First-principles data

1. Si-O bond rupture in the Si(CH₂OH)(OH)₂-OSiH₃ model cluster by HF₂⁻(aq), representing a low-k film or a silane monolayer, with 3 extra explicit water molecules and 1 M etchant, via an associative route: ωB97M-V/C-PCM//B3LYP-D4 (remark: this method missed its lab check) Gibbs energy of the reactant complex relative to the separated reactants (25 °C) 8.3 kJ/mol, Gibbs energy of the first transition state relative to the separated reactants (Si-F forms, 25 °C) 36.8 kJ/mol, Gibbs energy of the intermediate relative to the separated reactants (adduct, 25 °C) 23.4 kJ/mol, Gibbs energy of the second transition state relative to the separated reactants (Si-O breaks and H transfer, 25 °C) 40.0 kJ/mol, Gibbs energy of the product complex relative to the separated reactants (25 °C) 16.4 kJ/mol
2. aqueous cleavage of the Si-Ge bond of SiH-Ge at a corner of a ten-atom cage cut from silicon and capped with H, as on a (111) face, with Si elsewhere (a cluster model of SiGe) by HF2⁻, with 3 extra explicit water molecules and 1 M etchant, via an associative route: ωB97M-V/SMD//B3LYP-D4 (remark: this method missed its lab check) Gibbs energy of the reactant complex relative to the separated reactants (25 °C) 25.9 kJ/mol, Gibbs energy of the first transition state relative to the separated reactants (Si-F forms, 25 °C) 60.4 kJ/mol, Gibbs energy of the first intermediate relative to the separated reactants (adduct, 25 °C) 52.9 kJ/mol, Gibbs energy of the second intermediate relative to the separated reactants (with the bond broken and a new group on the center, 25 °C) 72.5 kJ/mol, Gibbs energy of the third transition state relative to the separated reactants (H transfer, 25 °C) 73.6 kJ/mol, Gibbs energy of the product complex relative to the separated reactants (25 °C) -28.3 kJ/mol
3. the aqueous cleavage of the Si-O bond of Si(CH3)(OH)2-OSiH3 (a cluster model of a low-k organosilicate) by HF, 4 further explicit waters, etchant at 1 mol/L, associative path: LC-ωPBE-D3(BJ)/SMD//B3LYP-D4 (remark: this method missed its lab check) Gibbs energy of the reactant complex relative to the separated reactants (25 °C) 21.0 kJ/mol, Gibbs energy of the first transition state relative to the separated reactants (Si-F forms, 25 °C) 71.2 kJ/mol, Gibbs energy of the first intermediate relative to the separated reactants (adduct, 25 °C) 60.2 kJ/mol, Gibbs energy of the second intermediate relative to the separated reactants (adduct, 25 °C) 53.3 kJ/mol, Gibbs energy of the product complex relative to the separated reactants (25 °C) 16.6 kJ/mol
4. the aqueous cleavage of the Si-O bond of Si(OH)3-OAl(OH)2(H2O) (a cluster model of a silicate of Al) by water (helped by H3PO4), 3 further explicit waters, etchant at 1 mol/L, associative path: LC-ωPBE-D3(BJ)/SMD//B3LYP-D4 (remark: this method missed its lab check; includes the metal's uptake of water; the metal may hold too few waters; forms with a further bridge, which can be much lower, were left out) Gibbs energy of the reactant complex relative to the separated reactants (25 °C) -31.8 kJ/mol, Gibbs energy of the first transition state relative to the separated reactants (Si-O forms and H transfer, 25 °C) 35.2 kJ/mol, Gibbs energy of the first intermediate relative to the separated reactants (adduct, 25 °C) 30.7 kJ/mol, Gibbs energy of the second intermediate relative to the separated reactants (adduct, 25 °C) 20.1 kJ/mol, Gibbs energy of the third transition state relative to the separated reactants (Si-O breaks, 25 °C) 29.6 kJ/mol
5. Si-N bond cleavage in Si(OH)₃-N(SiH₃)₂ (silicon nitride cluster model) by CH3COOH in water, with 3 extra explicit water molecules and 1 M etchant, via an associative route: ωB97M-V/C-PCM//B3LYP-D4 (remark: this method missed its lab check) Gibbs energy of the reactant complex relative to the separated reactants (25 °C) 17.0 kJ/mol, Gibbs energy of the first transition state relative to the separated reactants (Si-O forms, 25 °C) 83.3 kJ/mol, Gibbs energy of the intermediate relative to the separated reactants (adduct, 25 °C) 51.8 kJ/mol, Gibbs energy of the second transition state relative to the separated reactants (Si-N breaks, 25 °C) 52.3 kJ/mol, Gibbs energy of the product complex relative to the separated reactants (25 °C) 15.0 kJ/mol
6. Si–N bond rupture upon HF attack on the silicon nitride model compound SiF₃-N(SiH₃)₂ in aqueous media, etchant 1 mol dm⁻³, 1 additional explicit solvent water, associative mechanism: LC-ωPBE-D3(BJ)/SMD//B3LYP-D4 (remark: this method missed its lab check) Gibbs energy of the reactant complex relative to the separated reactants (25 °C) 29.7 kJ/mol, Gibbs energy of the first transition state relative to the separated reactants (Si-F forms and H transfer, 25 °C) 39.5 kJ/mol, Gibbs energy of the first intermediate relative to the separated reactants (adduct, 25 °C) 33.0 kJ/mol, Gibbs energy of the second transition state relative to the separated reactants (H transfer, 25 °C) 63.5 kJ/mol, Gibbs energy of the second intermediate relative to the separated reactants (adduct, 25 °C) -2.6 kJ/mol, Gibbs energy of the third transition state relative to the separated reactants (Si-O forms, 25 °C) 12.6 kJ/mol
7. aqueous cleavage of the Si-N bond of Si(OSi(OH)3)(OH)2-NHSiH3 (a cluster model of nitride with silica on it) by two HF, associative reaction path, 1 M etchant as a preformed complex, 3 added explicit waters: r2SCAN-D4/SMD//B3LYP-D4 (remark: this method missed its lab check) Gibbs energy of the reactant complex relative to the separated reactants (25 °C) 7.8 kJ/mol, Gibbs energy of the first transition state relative to the separated reactants (Si-F forms and H transfer, 25 °C) 26.1 kJ/mol, Gibbs energy of the intermediate relative to the separated reactants (adduct, 25 °C) -19.7 kJ/mol, Gibbs energy of the second transition state relative to the separated reactants (Si-N breaks, 25 °C) -15.7 kJ/mol, Gibbs energy of the product complex relative to the separated reactants (25 °C) -62.4 kJ/mol
8. Ti(OH)₃-NHTi(OH)₃ + HF reaction in water (Ti–N cleavage, cluster model of an oxidized Ti nitride surface), with 3 extra explicit water molecules and 1 M etchant, route where the new group first attaches to the metal: ωB97M-V/SMD//B3LYP-D4 (remark: this method missed its lab check; includes the metal's uptake of water; the metal may hold too few waters; forms with a further bridge, which can be much lower, were left out) Gibbs energy of the reactant complex relative to the separated reactants (25 °C) -35.5 kJ/mol, Gibbs energy of the intermediate relative to the separated reactants (with the bond whole and a new group other than water on the metal, 25 °C) -70.9 kJ/mol, Gibbs energy of the product complex relative to the separated reactants (25 °C) -122.5 kJ/mol
9. acid hydrolysis of the Si–O bond in the low-k organosilicate cluster model Si(CH₃)(OH)₂-OSiH₃ by aqueous H₃O⁺, no extra explicit waters, [etchant] = 1 mol/L, by an associative mechanism: DLPNO-CCSD(T)/CBS//B3LYP-D4 plus ωB97M-V/SMD solvation (remark: this method missed its lab check; with so few waters the separated reactants lie too high, so the etchant seems too reactive) Gibbs energy of the reactant complex relative to the separated reactants (25 °C) -3.8 kJ/mol, Gibbs energy of the first transition state relative to the separated reactants (Si-O forms, 25 °C) 67.0 kJ/mol, Gibbs energy of the intermediate relative to the separated reactants (adduct, 25 °C) 56.0 kJ/mol, Gibbs energy of the second transition state relative to the separated reactants (Si-O breaks, 25 °C) 62.0 kJ/mol, Gibbs energy of the product complex relative to the separated reactants (25 °C) 29.6 kJ/mol
10. the aqueous oxidation of the Si-Ge bond of Si(GeH3)(OH)2-GeH3 (a cluster model of SiGe) by H2O2, 6 further explicit waters, etchant at 1 mol/L, multistep oxidation: PBE0-D3(BJ)/SMD//B3LYP-D4 (remark: this method missed its lab check) Gibbs energy of the reactant complex relative to the separated reactants (25 °C) 7.2 kJ/mol, Gibbs energy of the first transition state relative to the separated reactants (Si-O forms and H transfer, 25 °C) 67.5 kJ/mol, Gibbs energy of the intermediate relative to the separated reactants (adduct, 25 °C) 57.4 kJ/mol, Gibbs energy of the second transition state relative to the separated reactants (Ge-O forms, Si-Ge breaks, O-O breaks and 2 H transfers, 25 °C) 66.1 kJ/mol, Gibbs energy of the product complex relative to the separated reactants (25 °C) -439.3 kJ/mol
11. aqueous cleavage of the Sn-O bond of Sn(CH3)(OH)2-OSn(OH)2CH3 (a cluster model of a tin-oxo resist) by HO2⁻ (keeping its O-O bond), with 3 extra explicit water molecules and 1 M etchant, route where the new group first attaches to the metal: PBE0-D3(BJ)/SMD//B3LYP-D4 (remark: this method missed its lab check; includes the metal's uptake of water; the metal may hold too few waters; forms with a further bridge, which can be much lower, were left out) Gibbs energy of the reactant complex relative to the separated reactants (25 °C) -47.2 kJ/mol, Gibbs energy of the first transition state relative to the separated reactants (Sn-O forms and 2 H transfers, 25 °C) -16.9 kJ/mol, Gibbs energy of the intermediate relative to the separated reactants (with the bond whole and a new group other than water on the metal, 25 °C) -38.0 kJ/mol, Gibbs energy of the second transition state relative to the separated reactants (Sn-O breaks, 25 °C) -15.4 kJ/mol
12. the aqueous cleavage of the Si-O bond of Si(CH2NH2)(OH)2-OSiH3 (a cluster model of a low-k film or a silane's monolayer) by HF, 3 further explicit waters, etchant at 1 mol/L, associative path: ωB97M-V/SMD//B3LYP-D4 (remark: this method missed its lab check) Gibbs energy of the reactant complex relative to the separated reactants (25 °C) -32.6 kJ/mol, Gibbs energy of the first transition state relative to the separated reactants (Si-F forms, 25 °C) -8.5 kJ/mol, Gibbs energy of the intermediate relative to the separated reactants (adduct, 25 °C) -25.1 kJ/mol, Gibbs energy of the second transition state relative to the separated reactants (Si-O breaks, 25 °C) 14.8 kJ/mol, Gibbs energy of the product complex relative to the separated reactants (25 °C) -8.5 kJ/mol
13. Ge–Si bond cleavage in Ge(OH)F₂-SiH₃ (a cluster model of SiGe) by HF₂⁻ in aqueous solution, with 3 extra explicit water molecules and 1 M etchant, via an associative route: PBE0-D3(BJ)/SMD//B3LYP-D4 (remark: this method missed its lab check) Gibbs energy of the reactant complex relative to the separated reactants (25 °C) 22.2 kJ/mol, Gibbs energy of the first intermediate relative to the separated reactants (adduct, 25 °C) 3.0 kJ/mol, Gibbs energy of the second intermediate relative to the separated reactants (adduct, 25 °C) 44.9 kJ/mol, Gibbs energy of the third transition state relative to the separated reactants (Ge-Si breaks and H transfer, 25 °C) 146.7 kJ/mol, Gibbs energy of the product complex relative to the separated reactants (25 °C) -10.5 kJ/mol
14. aqueous hydrolysis of the silicon model compound Si(SiH₃)(OH)₂-SiH₃ at the Si-Si bond, 1 further explicit water, in pure water, associative path: LC-ωPBE-D3(BJ)/SMD//B3LYP-D4 (remark: this method missed its lab check) Gibbs energy of the reactant complex relative to the separated reactants (25 °C) 14.8 kJ/mol, Gibbs energy of the first transition state relative to the separated reactants (Si-O forms and 2 H transfers, 25 °C) 113.1 kJ/mol, Gibbs energy of the intermediate relative to the separated reactants (adduct, 25 °C) 103.1 kJ/mol, Gibbs energy of the second transition state relative to the separated reactants (Si-Si breaks and H transfer, 25 °C) 125.6 kJ/mol, Gibbs energy of the product complex relative to the separated reactants (25 °C) -85.3 kJ/mol
15. In–N bond cleavage in In(NH₂)₂(NH₃)-NHIn(NH₂)₂(NH₃) (a cluster model of InN) by HF₂⁻ in aqueous solution, with 3 extra explicit water molecules and 1 M etchant, route where the new group first attaches to the metal: PBE0-D3(BJ)/SMD//B3LYP-D4 (remark: this method missed its lab check; includes the metal's uptake of water; the metal may hold too few waters; forms with a further bridge, which can be much lower, were left out) Gibbs energy of the reactant complex relative to the separated reactants (25 °C) -166.9 kJ/mol, Gibbs energy of the first transition state relative to the separated reactants (In-F forms, 25 °C) -143.8 kJ/mol, Gibbs energy of the intermediate relative to the separated reactants (with the bond whole and a new group other than water on the metal, 25 °C) -163.7 kJ/mol, Gibbs energy of the second transition state relative to the separated reactants (In-N breaks, 25 °C) -114.6 kJ/mol, Gibbs energy of the product complex relative to the separated reactants (25 °C) -148.1 kJ/mol
16. the aqueous cleavage of the Si-N bond of SiH(OH)2-NHSiH3 (a cluster model of silicon nitride) by OH⁻ with N(CH3)4⁺, 3 further explicit waters, etchant at 1 mol/L, its parts already together, associative path: r2SCAN-D4/SMD//B3LYP-D4 (remark: this method missed its lab check) Gibbs energy of the reactant complex relative to the separated reactants (25 °C) -23.3 kJ/mol, Gibbs energy of the first transition state relative to the separated reactants (Si-O forms, 25 °C) 29.2 kJ/mol, Gibbs energy of the intermediate relative to the separated reactants (adduct, 25 °C) 2.6 kJ/mol, Gibbs energy of the second transition state relative to the separated reactants (Si-N breaks and 2 H transfers, 25 °C) 31.4 kJ/mol, Gibbs energy of the product complex relative to the separated reactants (25 °C) -48.3 kJ/mol